Calculated properties

tin dioxide (SnO₂), P(O) center in a sheet, 12.5% P-doped by DFT-r2SCAN (remark: doubtful: the cells may be in different spin or electronic states, so their differences needn't come from the stated change) -> vacuum work function 6.79 eV
orthorhombic Zr₃CN₂ [Immm, No. 71], (010)-oriented surface, slab thickness = 4.6 Å by optB88-vdW -> vacuum work function 2.46 eV
trigonal ZrV₂N₃ [P3̄m1, No. 164], (101̄0)-oriented surface, slab thickness = 10.5 Å by vdW-DF2 -> vacuum work function 4.17 eV
rutile tungsten dioxide [P4₂/mnm, No. 136], (100)-oriented surface, slab thickness = 10.0 Å by DFT-PBE -> vacuum work function 5.92 eV [experiment: WO2 (P21/c): work function 4.95 eV]